Calculated properties

Formula	Symmetry	Theory	Mean plasma frequency [eV]
orthorhombic ZrTi2C	Cmmm, orthorhombic	r2SCAN, from the Fermi surface	3.89
tetragonal Nb5Se4	I4/m, tetragonal	r2SCAN+rVV10, from the Fermi surface	3.12
cubic TiTa3C4	Pm-3m, cubic	r2SCAN, from the Fermi surface	7.21
tetragonal TaNb4Sb2	I4/mmm, tetragonal	r2SCAN+rVV10, from the Fermi surface	4.54
Sc2PdAl	Fm-3m	r2SCAN, from the Fermi surface	5.01
epsilon-tantalum nitride	P-62m, hexagonal	r2SCAN, from the Fermi surface	3.24
orthorhombic Y4GeTe3	Cmmm, orthorhombic	r2SCAN, from the Fermi surface	3.37
MgRhP	P213	r2SCAN, from the Fermi surface	2.87